First-principles data

formula, theory, remark, result
"Fm-3m PtIn2(111) on Im-3m W(100), fit 4", r2SCAN+rVV10, -, work of separation per unit area 2.93 J m-2; shortest film–substrate distance 2.67 Å; contact potential difference (CPD) -0.259 eV
R-3c Ti2O3(11-20) on P-421m AgYTe2(101), r2SCAN+rVV10, this method failed a lab check: work of separation, work of separation per unit area 1.11 J m-2